First-principles data

1. the third transition state in the aqueous cleavage of the Si-P bond of SiH2(OH)-PH2 (a cluster model of phosphorus-doped silicon) by OH⁻, 3 further explicit waters, etchant at 1 mol/L, associative path; at this point: H transfer: ωB97M-V/SMD//B3LYP-D4 IAO charge on the central Si atom 1.35 e, leaving P atom charge (IAO) -0.47 e
2. the third transition state in the aqueous cleavage of the Si-Si bond of Si(OH)-Si under the dimer of a nine-atom cage cut from Si(100) and capped with H (a cluster model of silicon) by OH⁻, 3 further explicit waters, etchant at 1 mol/L, associative path; at this point: H transfer: ωB97M-V/SMD//B3LYP-D4 IAO charge on the central Si atom 1.11 e, leaving Si atom charge (IAO) -0.10 e
3. third transition state in the aqueous cleavage of the Si-Si bond of Si(SiH3)F2-SiH3 (a cluster model of silicon) by NH3, 3 further explicit waters, etchant at 1 mol/L, associative path; at this point: 2 H transfers: ωB97M-V/SMD//B3LYP-D4 IAO charge on the central Si atom 1.60 e, leaving Si atom charge (IAO) -0.20 e
4. third transition state in the aqueous cleavage of the Si-Si bond of SiH2F-SiH3 (a cluster model of silicon) by OH⁻, 3 further explicit waters, etchant at 1 mol/L, associative path; at this point: H transfer: ωB97M-V/SMD//B3LYP-D4 IAO charge on the central Si atom 1.42 e, leaving Si atom charge (IAO) -0.12 e
5. fourth transition state in the aqueous cleavage of the Si-Si bond of Si(OSiH3)3-SiH3 (a cluster model of silicon under its native oxide) by water, 3 further explicit waters, in pure water, associative path; at this point: 2 H transfers: ωB97M-V/SMD//B3LYP-D4 IAO charge on the central Si atom 1.93 e, leaving Si atom charge (IAO) -0.23 e
6. eighth transition state in the aqueous cleavage of the Si-N bond of Si(NH2)F2-NHSiH3 (a cluster model of silicon nitride) by water (helped by H3PO4), 3 further explicit waters, etchant at 1 mol/L, associative path; at this point: Si-N breaks: ωB97M-V/SMD//B3LYP-D4 IAO charge on the central Si atom 1.95 e, leaving N atom charge (IAO) -1.03 e
7. second intermediate in the aqueous cleavage of the Si-Si bond of Si(OH)F-Si on an edge of a ten-atom cage cut from silicon and capped with H, as on a (100) face (a cluster model of silicon) by OH⁻, 3 further explicit waters, etchant at 1 mol/L, associative path; at this point: with the bond broken and a new group on the center: ωB97M-V/SMD//B3LYP-D4 IAO charge on the central Si atom 1.62 e, leaving Si atom charge (IAO) -0.39 e
8. second transition state in the aqueous cleavage of the Si-Si bond of SiF-Si under the dimer of a nine-atom cage cut from Si(100) and capped with H (a cluster model of silicon) by water, 3 further explicit waters, in pure water, direct path with no adduct; at this point: 2 H transfers: ωB97M-V/SMD//B3LYP-D4 IAO charge on the central Si atom 1.16 e, leaving Si atom charge (IAO) -0.14 e
9. third intermediate in the aqueous oxidation of the Si-Sn bond of SiF3-SnH3 (a cluster model of SiGeSn) by HO2⁻, 3 further explicit waters, etchant at 1 mol/L, multistep oxidation; at this point: with the bond broken and a new group on the center: ωB97M-V/SMD//B3LYP-D4 IAO charge on the central Si atom 2.04 e, leaving Sn atom charge (IAO) -0.18 e
10. second transition state in the aqueous cleavage of the Si-C bond of Si(OH)3-CH2SiH3 (a cluster model of SiC or SiCO) by HF, 1 further explicit water, etchant at 1 mol/L, dissociative path; at this point: Si-F forms and 2 H transfers: ωB97M-V/SMD//B3LYP-D4 IAO charge on the central Si atom 1.87 e, leaving C atom charge (IAO) -0.89 e, Wiberg bond index of the forming Si–F bond 0.09
11. 2nd intermediate in Si-Ge cleavage with OH⁻(aq) as the etching species and the SiH3-GeH3 cluster standing in for SiGe, 3 further explicit waters, etchant at 1 mol/L, associative path; at this point: with the bond broken and a new group on the center: ωB97M-V/SMD//B3LYP-D4 IAO charge on the central Si atom 1.02 e, leaving Ge atom charge (IAO) -0.41 e, Wiberg bond index (WBI) for the new Si-O bond 0.76
12. second intermediate in the aqueous cleavage of the Si-Ge bond of Si(OSiH3)(GeH3)2-GeH3 (a cluster model of SiGe under its native oxide) by HF2⁻, 3 further explicit waters, etchant at 1 mol/L, associative path; at this point: with the bond broken and a new group on the center: ωB97M-V/SMD//B3LYP-D4 IAO charge on the central Si atom 1.14 e, leaving Ge atom charge (IAO) -0.36 e, Wiberg bond index (WBI) for the new Si-F bond 0.59
13. the third transition state in the aqueous cleavage of the Si-Ge bond of SiH(OH)2-GeH3 (a cluster model of SiGe) by water, 3 further explicit waters, in pure water, associative path; at this point: H transfer: ωB97M-V/SMD//B3LYP-D4 IAO charge on the central Si atom 1.68 e, leaving Ge atom charge (IAO) -0.34 e
14. the third transition state in the aqueous cleavage of the Si-Ge bond of SiH2(OH)-Ge(SiH3)3 (a cluster model of SiGe) by F⁻, 3 further explicit waters, etchant at 1 mol/L, associative path; at this point: H transfer: ωB97M-V/SMD//B3LYP-D4 IAO charge on the central Si atom 1.42 e, leaving Ge atom charge (IAO) -0.42 e
15. second intermediate in the aqueous cleavage of the Si-Si bond of SiH2(OH)-SiH3 (a cluster model of silicon) by HF2⁻, 3 further explicit waters, etchant at 1 mol/L, associative path; at this point: with the bond broken and a new group on the center: ωB97M-V/SMD//B3LYP-D4 IAO charge on the central Si atom 1.45 e, leaving Si atom charge (IAO) -0.27 e, Wiberg bond index (WBI) for the new Si-F bond 0.60
16. third transition state in the aqueous cleavage of the Si-Si bond of SiH(GeH3)2-SiH3 (a cluster model of SiGe) by OH⁻, 3 further explicit waters, etchant at 1 mol/L, associative path; at this point: H transfer: ωB97M-V/SMD//B3LYP-D4 IAO charge on the central Si atom 0.74 e, leaving Si atom charge (IAO) -0.09 e
17. fourth transition state in the aqueous cleavage of the Si-Si bond of Si(OH)3-SiH3 (a cluster model of silicon) by water, 2 further explicit waters, in pure water, associative path; at this point: H transfer: ωB97M-V/SMD//B3LYP-D4 IAO charge on the central Si atom 1.95 e, leaving Si atom charge (IAO) -0.07 e
18. 2nd intermediate in Si-Ge cleavage with OH⁻(aq) as the etching species and the SiH(GeH3)F-GeH3 cluster standing in for SiGe, 3 further explicit waters, etchant at 1 mol/L, associative path; at this point: with the bond broken and a new group on the center: ωB97M-V/SMD//B3LYP-D4 IAO charge on the central Si atom 1.31 e, leaving Ge atom charge (IAO) -0.41 e, Wiberg bond index (WBI) for the new Si-O bond 0.80
19. third transition state (TS3) on the pathway in which OH⁻ attacks SiHF2-GeH3 (a cluster representing SiGe) in water and cleaves its Si–Ge bond, 3 further explicit waters, etchant at 1 mol/L, associative path; at this point: H transfer: ωB97M-V/SMD//B3LYP-D4 IAO charge on the central Si atom 1.78 e, leaving Ge atom charge (IAO) -0.22 e
20. the third transition state in the aqueous cleavage of the Si-Si bond of Si(SiH3)2(OH)-SiH3 (a cluster model of silicon) by water, 6 further explicit waters, in pure water, associative path; at this point: H transfer: ωB97M-V/SMD//B3LYP-D4 IAO charge on the central Si atom 1.05 e, leaving Si atom charge (IAO) -0.04 e
21. the third transition state in the aqueous cleavage of the Si-Si bond of Si(GeH3)2(OH)-SiH3 (a cluster model of SiGe) by F⁻, 3 further explicit waters, etchant at 1 mol/L, associative path; at this point: H transfer: ωB97M-V/SMD//B3LYP-D4 IAO charge on the central Si atom 1.17 e, leaving Si atom charge (IAO) -0.09 e
22. the second intermediate in the aqueous cleavage of the Si-Si bond of SiH2(SiH3)-SiH3 (a cluster model of silicon) by OH⁻ with N(CH3)4⁺, 3 further explicit waters, etchant at 1 mol/L, its parts already together, associative path; at this point: with the bond broken and a new group on the center: ωB97M-V/SMD//B3LYP-D4 IAO charge on the central Si atom 0.82 e, leaving Si atom charge (IAO) -0.22 e, Wiberg bond index (WBI) for the new Si-O bond 0.75
23. second intermediate in the aqueous cleavage of the Si-Ge bond of Si(GeH3)(OH)2-GeH3 (a cluster model of SiGe) by F⁻, 3 further explicit waters, etchant at 1 mol/L, associative path; at this point: with the bond broken and a new group on the center: ωB97M-V/SMD//B3LYP-D4 IAO charge on the central Si atom 1.61 e, leaving Ge atom charge (IAO) -0.36 e, Wiberg bond index (WBI) for the new Si-F bond 0.60
24. intermediate in the aqueous cleavage of the Si-Si bond of Si(GeH3)(SiH3)(OH)-SiH3 (a cluster model of SiGe) by water, 3 further explicit waters, in pure water, direct path with no adduct; at this point: with the bond broken and a new group on the center: ωB97M-V/SMD//B3LYP-D4 IAO charge on the central Si atom 1.09 e, leaving Si atom charge (IAO) -0.21 e